{"formula": "Ir(111)-(2×2) with 0.25 ML of O in fcc sites", "case": "surface Ir atom (bonded to O and 9 Ir, and to C of the adsorbate; 1.0 Å below the adsorbate-free surface's top heavy atom; one of 2 alike) beside intact adsorbed dicobalt hexacarbonyl tert-butylacetylene, at a coverage of 0.98/nm²", "xc": "PBEsol ΔSCF on r2SCAN+rVV10 geometries", "remark": "its lab check passed, but had no case like this; at best metastable, as a reacted form is lower", "core-level Ir 4f7/2 binding energy (from the Fermi level, calibrated to one measured line) [eV]": 60.91, "core-level Ir 4f7/2 binding-energy shift (relative to the substrate's own line) [eV]": 0.10}